Calculated properties

Within DFT-r2SCAN, an O atom (bonded to 3 In and 1 Zn; 3.36 Å from the defect) at an O vacancy holding one H (charge +1; as H on metal; the missing O was bonded to 2 In and 2 Zn; nearest metals Zn at 1.8 Å, Zn at 2.0 Å, In at 2.3 Å, In at 2.6 Å and Ga at 3.4 Å) in amorphous 2:1:1 indium-gallium-zinc oxide (remark: not checked against measurements; a learned potential made the glass; without the cell's charged background, about 0.2 eV higher per unit of positive charge; with the core hole its sign may differ) is found to have an initial-state ΔBE(O 1s) vs. the O mean in the defect-free film of 0.99 eV and an O 1s binding energy shift in the initial-state approximation, relative to the same atom without the defect of -0.04 eV.
Within transition-state theory on optB88-vdW//r2SCAN+rVV10, the reaction O-H* + Hf(NMe2)4 → O-Hf(NMe2)3* + HNMe2 (Hf(NMe2)4 = tetrakis(dimethylamido)hafnium) at a full inhibitor layer of acetylacetone (enol) (bound by Hacac + OH* → C5H7O2* + H2O; 3.6 per nm²), less one molecule per cell, on amorphous Al2O3 with 7.2 OH per nm² (1.11 nm² cell, gas at 10 Pa) (remark: not checked against measurements; an unconfirmed saddle; one patch of a glass that a learned potential made; the separated products may be too high; the slab has a lower form; with estimated vibrations) is found to have a lg(r_net / s⁻¹) per site, competing pathways excluded, T = 150 °C of -12.7, a lg(r_net / s⁻¹) per site, competing pathways excluded, T = 250 °C of -11.7 and a lg(r_net / s⁻¹) per site, competing pathways excluded, T = 350 °C of -11.1.
*WOBr2 → *WBr2 + *O over W(110) was studied in r2SCAN+rVV10//rev-vdW-DF2 (remark: this method puts whole depositions too far uphill), where its reaction energy at infinite separation of the adsorbed species equals -0.96 eV.
the formation of AlF3⁺, AlF3 and 2 outgoing electrons by electron impact on gas-phase [AlF3]2 was studied in r2SCAN-D4//ωB97X-D3(BJ) (remark: not checked against measurements), where its 0 K thermochemical limit for the reaction equals 15.93 eV.
An O atom (bonded to 2 In and 1 Ga at 1.94 to 2.03 Å) in amorphous oxide of In and Ga in the atomic ratio 1:1 (pristine structure from quench run 3) was studied in LAK on r2SCAN geometries (remark: such values missed their lab check; a learned potential made the glass), where its C_Q (e²qQ/h) of ¹⁷O equals 5.19 MHz.
a free-standing (010) film of 6 cation layers cut from polar orthorhombic (Pca21) ZrO2 (polar axis c, 2×1 cell, bare) was studied in r2SCAN+rVV10 (remark: this method missed its lab check), where its interlayer relaxation between cation layers 1 and 2 relative to the bulk (numbered from the surface, averaged over both faces) equals 3.8 %, its interlayer relaxation between cation layers 2 and 3 relative to the bulk (numbered from the surface, averaged over both faces) equals -0.7 % and its interlayer relaxation between cation layers 3 and 4 relative to the bulk (numbered from the surface, averaged over both faces) equals 0.5 %.
An O atom (bonded to 2 In, 1 Ga and 1 Zn; 3.56 Å from the defect) at interstitial H (charge -1; as a hydroxyl; nearest metals Ga at 2.3 Å, In at 2.4 Å, Ga at 2.6 Å, Zn at 2.6 Å and In at 2.6 Å) in amorphous 1:2:1 indium-gallium-zinc oxide was studied in DFT-r2SCAN (remark: such values missed their lab check; a learned potential made the glass; metals trap two of the electrons, and in HSE06 such forms are almost never as stable as charge +1; includes a lasting rearrangement of the glass), where its C_Q (e²qQ/h) of ¹⁷O equals -1.46 MHz and its EFG asymmetry parameter η equals 0.81.
Within DFT-HSE06, interstitial Co in 4H-SiC [P63mc] (4H polytype, charge +1, spin 1, about C3v symmetry, nucleus: Si with 4 C at 1.81 to 1.98 Å and 1 Co at 2.12 Å, 2.12 Å from the atom with the most spin, mean of 3 alike) (remark: the isotropic part lacks core polarization) is found to have a smallest-magnitude principal value of the ²⁹Si hyperfine tensor of 3.37 MHz, a median-magnitude eigenvalue of A(²⁹Si) of 3.89 MHz and a largest-magnitude principal value of the ²⁹Si hyperfine tensor of 5.81 MHz.
Within r2SCAN+rVV10, a surface Ru atom (bonded to O and 9 Ru, and to C of the adsorbate; 1.1 Å below the adsorbate-free surface's top heavy atom; one of 2 alike) beside intact adsorbed 3-hexyne on Ru(0001)-p(2×2)-O (θ = 1/4, hcp sites) (θ = 0.99 nm⁻²) is found to have a r(Ru-O) of 2.04 angstrom, a shortest Ru–Ru bond of 2.60 angstrom, a maximum Ru–Ru bond length of 2.82 angstrom and a Ru–C bond length to the adsorbate of 2.06 angstrom.
the gas-phase reaction NbF5(NMe3) → NbF5 + NMe3 was studied in ωB97M(2)//PBE0-D3(BJ) (remark: not checked against measurements), where its bond dissociation enthalpy at 298 K equals 132.4 kJ/mol.
Within PW6B95-D3(BJ)//ωB97X-D3(BJ), gaseous Co(CH3O)(CO)2 (remark: the singlet is spin-contaminated, so the true gap may be twice this) is found to have a S–T gap (E_singlet − E_triplet) of 31.1 kJ/mol.
Within transition-state theory on optB88-vdW//r2SCAN+rVV10 (no better than guessing on published processes), the initial uptake of Si2Cl6 with no inhibitor on uncovered W(110) vs. NH2/NH-terminated amorphous Si3N4 (4.3 and 4.3 per nm² respectively) (10 Pa precursor partial pressure) (remark: r2SCAN+rVV10 missed its lab check on sticking probabilities; first steps on ideal surfaces, not a film's selectivity; one patch of a glass that a learned potential made; the slab has a lower form; this approach missed its lab check on selectivity) is found to have a log10 of the ratio of the uptake rate on W(110) to that on Si3N4 at 250 °C of 0.5, a log10 of the ratio of the uptake rate on W(110) to that on Si3N4 at 400 °C of 0.9 and a log10 of the ratio of the uptake rate on W(110) to that on Si3N4 at 550 °C of 1.0.